Simulation summary

amorphous indium gallium zinc oxide with an atomic ratio of In:Ga:Zn = 2:1:3, O atom (bonded to 1 In, 1 Ga and 1 Zn at 1.85 to 2.16 Å), pristine, quenched model 5 | HSE06 on r²SCAN geometries (remark: such values missed their lab check; a learned potential made the glass) | ¹⁷O quadrupole coupling constant (C_Q) 5.23 MHz
amorphous oxide of Ga and Zn in the atomic ratio 5:1, O atom (neighbours Ga at 1.84 Å (which has 4 O), Ga at 1.89 Å (4 O), Ga at 1.96 Å (4 O); 1.68 Å from the defect) at an O vacancy holding two H (charge 0; as two H on metals; the missing O was bonded to 3 Ga; nearest metals Ga at 1.7 Å, Ga at 1.9 Å, Ga at 2.0 Å, Ga at 3.2 Å and Zn at 3.2 Å) | r2SCAN meta-GGA (remark: such values missed their lab check; a learned potential made the glass; includes a lasting rearrangement of the glass) | ¹⁷O quadrupole coupling constant (C_Q) 7.15 MHz | electric-field-gradient (EFG) asymmetry η 0.39